Simulation summary

cubic perovskite LaCoO$_{3}$ was studied in PBEsol+SOC (remark: doubtful), where its net magnetic moment equals 0.3 μB/atom. When LaCoO3 (phase not stated) is measured, the saturation moment per atom is 0.12 μB (10 K, tensile-strained epitaxial film on LSAT(110), magnetization curve).
Within PBEsol, the Fe-Cu-Al compound FeCuAl (P4/nmm, #129) (spins 90° spiral) is found to have a net magnetic moment of 0.0 μB/atom.